Q: What does transition-state theory on HSE06-D3(BJ)//r2SCAN+rVV10 give for the reaction O-H* + B2H6 → O-BH2* + BH3* + H2 (with further changes of bonds) on SiOCH, modeled as methylated amorphous SiO2 with 2.8 Si-CH3 and 1.4 OH per nm² (1.45 nm² surface unit cell, gas-phase pressure of 10 Pa) (remark: not checked against measurements; one patch of a glass that a learned potential made; other bonds change too; the slab may have a lower form)?
A: The Arrhenius-form activation energy for release of the gaseous product from the surface at 250 °C is 0.26 eV and the 250 °C desorption rate constant of the gaseous product, as log10(k/s⁻¹) is 10.3.

Q: What does transition-state theory on rev-vdW-DF2//r2SCAN+rVV10 give for the reaction Ru(tmm)(CO)3 → Ru(tmm)(CO)2* + CO (Ru(tmm)(CO)3 = tricarbonyl(trimethylenemethane)ruthenium) at a full inhibitor layer of bis(dimethylamino)dimethylsilane (bound by SiMe2(NMe2)2 + H* → SiC4H12N* + C2H7N; 1.7 per nm²), less one molecule per cell, on amorphous HfO2 with 6.7 OH per nm² (1.19 nm² cell, gas at 10 Pa) (remark: not checked against measurements; one patch of a glass that a learned potential made; with estimated vibrations)?
A: The Arrhenius-form activation energy for release of the gaseous product from the surface at 250 °C is 0.40 eV and the 250 °C desorption rate constant of the gaseous product, as log10(k/s⁻¹) is 10.1.

Task: estimate the transition-state theory on r2SCAN+rVV10 result for the reaction O-H* + HfCl4 → O-HfCl3* + HCl on β-Si3N4(0001) slab carrying 6.0 OH and 6.0 NH surface groups per nm² (1.50 nm² surface unit cell, gas-phase pressure of 10 Pa) (remark: not checked against measurements; the slab has a lower form).
Answer: Arrhenius-form activation energy for release of the gaseous product from the surface at 250 °C 0.33 eV, log10 A (s⁻¹) for desorption of the gaseous product at 250 °C 14.7 and 250 °C desorption rate constant of the gaseous product, as log10(k/s⁻¹) 11.5

Q: What does transition-state theory on r2SCAN+rVV10 give for the reaction [C4H10O3P]H* + MoO2Cl2 → [C4H10O3P]MoO2Cl* + HCl at a full inhibitor layer of butylphosphonic acid (bound by BuPO3H2 + OH* → PC4H10O3* + H2O; 4.5 per nm²) on hydroxylated monoclinic ZrO2(-111), with 4.5 bridging OH per nm² (1.33 nm² cell, gas at 10 Pa) (remark: not checked against measurements; a chelated product may be lower; the reference layer relaxed to a lower form; the separated products may be too high; with estimated vibrations)?
A: The Arrhenius-form activation energy for release of the gaseous product from the surface at 400 °C is 0.52 eV, the log10 A (s⁻¹) for desorption of the gaseous product at 400 °C is 15.0 and the 400 °C desorption rate constant of the gaseous product, as log10(k/s⁻¹) is 11.1.

Q: What does transition-state theory on ωB97M-V//r2SCAN+rVV10 give for the reaction Ru(chd)(CO)3 → Ru(chd)(CO)2* + CO (Ru(chd)(CO)3 = tricarbonyl(1,3-cyclohexadiene)ruthenium) on amorphous Al2O3 with 7.2 OH/nm² (1.11 nm² surface unit cell, gas-phase pressure of 10 Pa) (remark: not checked against measurements; one patch of a glass that a learned potential made; other bonds change too; the slab has a lower form)?
A: The Arrhenius-form activation energy for release of the gaseous product from the surface at 250 °C is 0.17 eV and the 250 °C desorption rate constant of the gaseous product, as log10(k/s⁻¹) is 12.6.

Task: estimate the transition-state theory on optB88-vdW//r2SCAN+rVV10 result for the reaction O-H* + Ru(EtCp)(NC4H4) → O-Ru(EtCp)* + pyrrole (Ru(EtCp)(NC4H4) = (ethylcyclopentadienyl)(pyrrolyl)ruthenium) on amorphous TiO2 with 4.1 OH/nm² (1.46 nm² surface unit cell, gas-phase pressure of 10 Pa) (remark: not checked against measurements; one patch of a glass that a learned potential made; with estimated vibrations).
Answer: Arrhenius-form activation energy for release of the gaseous product from the surface at 250 °C 0.92 eV and 250 °C desorption rate constant of the gaseous product, as log10(k/s⁻¹) 7.4

Q: What does transition-state theory on HSE06-D3(BJ)//r2SCAN+rVV10 give for the reaction O-H* + MoCp2H2 → O-MoH2(C5H5)* + CpH (MoCp2H2 = bis(cyclopentadienyl)dihydridomolybdenum) on amorphous WO3 with 4.1 OH/nm² (model of the native oxide on W) (1.46 nm² surface unit cell, gas-phase pressure of 10 Pa) (remark: not checked against measurements; one patch of a glass that a learned potential made)?
A: The Arrhenius-form activation energy for release of the gaseous product from the surface at 250 °C is 1.22 eV and the 250 °C desorption rate constant of the gaseous product, as log10(k/s⁻¹) is 7.2.

Q: What does transition-state theory on r2SCAN+rVV10 give for the reaction Ru(tmm)(CO)3 → Ru(tmm)(CO)2* + CO (Ru(tmm)(CO)3 = tricarbonyl(trimethylenemethane)ruthenium) on TiN(111) surface with a full O monolayer at bulk-continuation N sites, one in three O present as O-H (0.93 nm² surface unit cell, gas-phase pressure of 10 Pa) (remark: not checked against measurements; with estimated vibrations)?
A: The Arrhenius-form activation energy for release of the gaseous product from the surface at 250 °C is 0.23 eV, the log10 A (s⁻¹) for desorption of the gaseous product at 250 °C is 13.8 and the 250 °C desorption rate constant of the gaseous product, as log10(k/s⁻¹) is 11.5.

Task: estimate the transition-state theory on HSE06-D3(BJ)//r2SCAN+rVV10 result for the reaction [C2H5O]* + MoO2Cl2 → Cl* + [C2H5O]MoO2Cl at a full inhibitor layer of ethanol (bound by EtOH + OH* → C2H5O* + H2O; 4.7 per nm²), less one molecule per cell, on amorphous Ta2O5 with 4.7 OH per nm² (1.27 nm² cell, gas at 10 Pa) (remark: not checked against measurements; in the adsorbed product the ligand only bridges to the surface; one patch of a glass that a learned potential made; the slab has a lower form; with estimated vibrations).
Answer: Arrhenius-form activation energy for release of the gaseous product from the surface at 400 °C 0.98 eV and 400 °C desorption rate constant of the gaseous product, as log10(k/s⁻¹) 12.7

Q: What does transition-state theory on HSE06-D3(BJ)//r2SCAN+rVV10 give for the reaction OH* + BuPO3H2 → O2P(OH)Bu* + H2O (BuPO3H2 = butylphosphonic acid) on OH-terminated a-MoO3 (4.1 OH/nm²) as a model for molybdenum native oxide (1.46 nm² surface unit cell, gas-phase pressure of 10 Pa) (remark: not checked against measurements; one patch of a glass that a learned potential made; the path is probably at a poor site)?
A: The Arrhenius-form activation energy for release of the gaseous product from the surface at 250 °C is 0.96 eV and the 250 °C desorption rate constant of the gaseous product, as log10(k/s⁻¹) is 7.9.